DFT results

regular Si–O bond near the interface between amorphous SiO2 and amorphous HfO2 on top of it, 1.3 Å into the amorphous SiO2 from interface 1, total charge 0, reaction: among the atoms of Si-O + NH3, a step that breaks Hf-O, Hf-O, Si-O, Si-N and N-H and forms Si-N and O-H
functional: r²SCAN+rVV10
remark: one path at one site in one model; may include a change elsewhere in the stack; not checked against measurements
ΔE_rxn: 0.50 eV